* Mg2HgZn2Te5 (space group #160), 12% unlike-species pairs, R3m ordering: HSE06+D3(BJ) (remark: doubtful: it includes the strain energy of another functional's geometry) energy per atom referenced to the R3m-ordered phase with 0% unlike pairs -0.204 meV per atom
* PtPd3Ni2Si3 (space group #38), under uniaxial strain of +1% in the [100] direction: LDA D(E) averaged from about 0.2 eV below to about 0.2 eV above E_F 0.215 states/eV per atom, energy difference ΔE with respect to the unstrained lattice 0.479 meV per atom, uniaxial stress (tension positive) 0.963 GPa
* AgSnN (space group P63mc): LDA (remark: without LO-TO splitting) highest Γ-point phonon frequency 470 cm-1
* CdPbO2, sheet: HSE03 (remark: doubtful) ionization potential (IP) 4.55 eV
* Ni2CuAl2 (space group #156): EAM (force field) (remark: without LO-TO splitting) highest Γ-point phonon frequency 320 cm-1
* CuPt-ordered InGaSb2, biaxially strained by +1.2% in the (0001) plane: PBE unit cell dimension a 4.601 Å, c lattice constant 22.16 Å, ρ_calc 5.250 g/cc, mean nearest-neighbour distance 2.753 Å, shortest Sb nearest-neighbour distance 2.696 Å, distance from antimony to the furthest atom in its first coordination sphere 2.870 Å
* TiOCl (space group #59), +3% biaxial strain parallel to (001), zero out-of-plane strain: r2SCAN+D3(BJ) (remark: doubtful) energy difference ΔE with respect to the unstrained lattice 20.58 meV per atom, avg. in-plane stress (+ = tension) 5.392 GPa
* Hf2SiN4 (space group #227), biaxially strained by +2% in the (111) plane: PET-MAD-S 1.6 (machine-learned potential) energy difference ΔE with respect to the unstrained lattice 15.60 meV per atom, avg. in-plane stress (+ = tension) 10.66 GPa
* HfTi3O8 (space group Immm), +2% uniaxial strain along [010], other dimensions held: PBE energy difference ΔE with respect to the unstrained lattice 5.280 meV per atom, uniaxial stress (tension positive) 7.615 GPa
* Rb2SrBaBr6 (space group #14): PBE mean atomic volume 42.4 Å³ per atom
* SrSc2TiO6 (space group P4/mmm): r2SCAN mean atomic volume 12.5 Å³ per atom
* SnSe, sheet: PET-OMat-S (machine-learned potential) (remark: without LO-TO splitting) highest Γ-point phonon frequency 164 cm-1
* FePd3B2 (space group #42), lattice fixed to that of FeNi3B2: PBE mean nearest-neighbour distance 2.124 Å, average Pd-site bond length (15 nearest neighbors) 2.478 Å
* PbWS2Te2 (space group #156): PBE (remark: doubtful: it includes the strain energy of another functional's geometry) ΔE_f -0.17 eV atom⁻¹
* CuGaBr4 (space group C2/m): SevenNet-l3i5+D3(BJ) (machine-learned potential) (remark: without LO-TO splitting) highest Γ-point phonon frequency 207 cm-1
* MgHgI4 (space group #115): SevenNet-l3i5+D3(BJ) (machine-learned potential) (remark: without LO-TO splitting) highest Γ-point phonon frequency 271 cm-1
* WS2, atomically thin sheet, biaxial in-plane strain ε = +2%: HSE06 EA 4.19 eV
* SrGa2HfO6 (space group Imm2): PBE average electron effective mass 0.49 m0
* TaNbC2 (space group C2/m): LDA D(E) averaged from about 0.4 eV below to about 0.4 eV above E_F 0.351 states/eV per atom
* GaAl3N4 (space group #215), under 12 GPa pressure: PBEsol mean atomic volume 10.1 Å³ per atom
* CrSeO3F (space group #14): r2SCAN maximum local spin moment 2.870 μ_B
* La7Ni3 (space group P63mc), +2% biaxial strain in the (10-10) plane: MACE-MPA-0 (machine-learned potential) energy difference ΔE with respect to the unstrained lattice 3.531 meV per atom, avg. in-plane stress (+ = tension) 0.982 GPa
* Hf2Sn2Se3S5 (space group Cm): optB88-vdW mean atomic volume 24.6 Å³ per atom
* WMoSeTe3, atomically thin sheet: PET-OMat-S (machine-learned potential) ΔE_f -0.28 eV atom⁻¹
* Ga2B2N3As (space group #25), under 2 GPa pressure: PBE0 calculated smallest direct gap 3.014 eV
* B2PN, atomically thin sheet, biaxial in-plane strain ε = +3%: WC EA 3.38 eV
* Y2AlSi2 (space group #71), under uniaxial strain of +1.5% in the [010] direction: PBEsol D(E) averaged from about 0.2 eV below to about 0.2 eV above E_F 0.492 states/eV per atom, energy difference ΔE with respect to the unstrained lattice 1.151 meV per atom, uniaxial stress (tension positive) 1.067 GPa
* CoFePBr, atomically thin sheet, lattice fixed to that of MnFePBr: PBE D(E) averaged from about 0.2 eV below to about 0.2 eV above E_F 0.831 states/eV per atom, spin polarization ratio near the Fermi energy -17.77 %, maximum local spin moment 1.861 μ_B
* Bi2TiCrO8 (space group I-4): PET-MAD-S 1.6 (machine-learned potential) mean atomic volume 12.8 Å³ per atom
* WNb2 (space group P-3m1), +1% biaxial strain in the (0001) plane: PBE (remark: without LO-TO splitting) highest Γ-point phonon frequency 212 cm-1
* HfN (space group P63/mmc), at 15 GPa: PBEsol volume change -4.632 %
* AuH4CoO4 (space group #2): optB86b-vdW calculated band gap E_g 0.00 eV